At the DFT-PBE level, orthorhombic PtSi (Pnma) (-1.6% uniaxial strain along [001]) shows a density of states within about 0.2 eV of the Fermi level of 0.238 states/eV per atom, an energy relative to the unstrained cell of 2.251 meV/atom and a uniaxial stress, positive in tension of -2.923 GPa.
At the PBE+U level, cubic EuRhGe (P2_13, #198) shows a magnetic moment of 2.38 μB/atom.
At the DFT-PBE level, tetragonal Ti2Nb2Ni2C (I-4m2, #119) shows a lattice constant a of 8.209 Å and a lattice constant c of 11.49 Å.
At the HSE06@PBE level, orthorhombic ordered Ge0.5Si0.5O2 (C222_1, #20) shows a calculated band gap of 6.14 eV.